DFT results

| crystal | system | method | length of the new H-N bond in the product [Å] |
|---|---|---|---|
| bare TiN(100) | reaction SiMe3(NHSiMe3) → C6H18NSi2* + H* (by C-H scission, with the H going to the surface's N; SiMe3(NHSiMe3) = hexamethyldisilazane), 1.16 nm² cell | r2SCAN+rVV10 | 1.03 |